Formula & Symmetry & System & lab value & Functional & Remark & net magnetization [μB per atom] \\
\hline
Sc2CoAg & P4/mmm & at 1.5 GPa & - & LDA & - & 0.06 \\
Mg2ZnCu2O5 & Imm2 & - & - & TM & doubtful: the cell isn't fully relaxed & 0.20 \\
Ti2PdAl3 & R-3m & - & - & HSE12s & - & 0.45 \\
cubic TiMnRhGe & F4̄3m, No. 216 & on the lattice of TiMnRhSn & - & SCAN & doubtful & 0.71 \\
gupeiite (Fe₃Si) & - & - & saturation moment per atom 1.27 μB (D0_3, 6.5 K, bulk, prepared at 800 C) & PBEsol & - & 1.18 \\
VF2Cl2 & P2/c & at 1.5 GPa & - & r²SCAN & - & 0.20 \\
tetragonal MnFeZn₄ & P4/mmm, No. 123 & +1.6% uniaxial strain along [100], other dimensions held & - & HISS & - & 1.20 \\
cubic CoV & Pm3̄m, No. 221 & - & - & PBEsol & - & 0.91 \\
tetragonal Zr₄CoPd & P4/mmm, No. 123 & - & - & r²SCAN & - & 0.20 \\
rhombohedral V₃MoO₆ & R3, No. 146 & - & - & PBEsol & - & 0.31 \\
Heusler Co₂MnGa & Fm3̄m, No. 225 & -2% biaxial strain in the (111) plane & unstrained Co2MnGa (cubic Heusler, Fm-3m): saturation moment per atom 1.01 μB & PBEsol & - & 1.01 \\
tetragonal TaNbCo₄Al₆ & I4/mmm, No. 139 & on the lattice of TaNbRh4Al6 & - & HSE06 & - & 0.32 \\